bare W(110), ordered monolayer of the thiol C10H5F17S (R-SH → RS* + ½ H2, R = 1H,1H,2H,2H-perfluorodecyl), 2.83 molecules per nm², 1 per cell by rev-vdW-DF2 (remark: this kind of calculation missed its lab check; such changes were mostly too negative) => work function change upon coating -0.12 eV
clean Cu(100), ordered monolayer of the thiol C6H6S (R-SH → RS* + ½ H2, R = phenyl), 4.51 molecules per square nanometre, with 2 in the computational cell by BEEF-vdW on rev-vdW-DF2 geometries (remark: this kind of calculation missed its lab check; without the metal adatoms that real thiolates bind; such changes were mostly too negative) => work function change upon coating -1.35 eV
clean Mo(110), ordered monolayer of the phosphonic acid C10H6F17O3P (R-PO(OH)2 → RPO3* + H2, R = 1H,1H,2H,2H-perfluorodecyl), 2.38 molecules per square nanometre, with 1 in the computational cell by BEEF-vdW on rev-vdW-DF2 geometries (remark: this kind of calculation missed its lab check; such changes were mostly too negative) => work function change upon coating -0.34 eV
bare monoclinic HfO2(-111), ordered monolayer of the phosphonic acid C2H7O3P (R-PO(OH)2 → RPO3H* + H*, R = ethyl, H* on a surface anion), 4.58 molecules per nm², 2 per cell by r2SCAN+rVV10 on rev-vdW-DF2 geometries (remark: this kind of calculation missed its lab check; such changes were mostly too negative; a proton has passed between the heads, so the equation gives their average form) => coating-induced work function change Δφ from the vacuum level shift under flat-band conditions -1.30 eV
bare rutile TiO2(110), ordered monolayer of the thiol C12H26S (R-SH → RS* + H*, R = dodecyl, H* on a surface anion), 3.49 molecules per square nanometre, with 2 in the computational cell by rev-vdW-DF2 (remark: this kind of calculation missed its lab check; sensitive to the slab's thickness; such changes were mostly too negative; protons moved, so the layer isn't quite the equation's product) => coating-induced work function change Δφ from the vacuum level shift under flat-band conditions -1.20 eV
bare monoclinic WO3(001) substrate, ordered monolayer of the phosphonic acid C2H7O3P (R-PO(OH)2 → RPO3H* + H*, R = ethyl, H* on a surface anion), 3.69 molecules per square nanometre, with 2 in the computational cell by optB88-vdW on rev-vdW-DF2 geometries (remark: this kind of calculation missed its lab check; such changes were mostly too negative; protons moved, so the layer isn't quite the equation's product) => coating-induced work function change Δφ from the vacuum level shift under flat-band conditions -1.82 eV
unmodified Cu2O (111) surface, ordered monolayer of the carboxylic acid C5H10O2 (R-COOH → RCOO* + H*, R = butyl, H* on a surface anion), 4.84 molecules per square nanometre, with 3 in the computational cell by r2SCAN+rVV10 on rev-vdW-DF2 geometries (remark: this kind of calculation missed its lab check; such changes were mostly too negative; a non-stoichiometric surface may be more stable; not every molecule is bonded to the surface; protons moved, so the layer isn't quite the equation's product; includes a rearrangement of the surface) => coating-induced work function change Δφ from the vacuum level shift under flat-band conditions -1.24 eV
α-Al2O3 (surface orientation (0001), no adsorbates), ordered monolayer of the alcohol C10H5F17O (R-OH → RO* + H*, R = 1H,1H,2H,2H-perfluorodecyl, H* on a surface anion), 2.04 molecules per square nanometre, with 2 in the computational cell by optB88-vdW on rev-vdW-DF2 geometries (remark: this kind of calculation missed its lab check; such changes were mostly too negative; a surface atom has sunk, which raises the work function, and another form may be as low) => coating-induced work function change Δφ from the vacuum level shift under flat-band conditions 0.21 eV